Computed values

Formula	System	Method	Remark	Result
diamond cubic Si	As(Si)–S(Si) pair, charge 0, spin 1/2, about Cs symmetry, nucleus: Si with 4 Si at 2.36 to 2.37 Å, 5.88 Å from the atom with the most spin, mean of 2 alike	HSE06	the cell is far too small for this state	Voronoi spin population of the atom 0.008 electrons; s contribution to the site's PAW-sphere spin magnetisation 0.002 electrons; p-orbital spin population in the atom's PAW sphere 0.001 electrons
gas-phase reaction EtCpRh(CO)2 + CH₃SH → Rh(CH₃S)(CO)₂ + EtCpH	EtCpH: 1-ethylcyclopentadiene	PBE0-D3(BJ)//ωB97X-D3(BJ)	the same calculation in ωB97M-V missed its lab check on activation energies; the saddle lies below the separated products; part of the path wasn't followed, so the barrier may be higher	activation enthalpy at 298 K relative to the separated reactants on the singlet surface 47.3 kJ/mol